Computed values

Q: What does transition-state theory on rev-vdW-DF2//r2SCAN+rVV10 (no better than guessing on published processes) give for the initial uptake of HfCl4 after the inhibitor 3-hexyne (100 Pa; a layer with a one-molecule gap in each cell wherever it stays) on bare Cu(111) versus methylated amorphous SiO2 (a model of SiOCH), with 2.8 Si-CH3 and 1.4 OH per nm² (precursor at 10 Pa) (remark: this method missed its lab check on sticking probabilities; first steps on ideal surfaces, not a film's selectivity; one patch of a glass that a learned potential made; the limits are for a further step that takes 1 s or no time; the slab may have a lower form; this approach missed its lab check on selectivity)?
A: The lower limit of the common logarithm of the Cu(111)-to-SiOCH uptake-rate ratio at 150 °C is -7.3, the lower limit of the common logarithm of the Cu(111)-to-SiOCH uptake-rate ratio at 350 °C is -8.7, the upper limit of the log10 uptake-rate ratio Cu(111)/SiOCH at 150 °C is 1.5 and the upper limit of the log10 uptake-rate ratio Cu(111)/SiOCH at 350 °C is 2.3.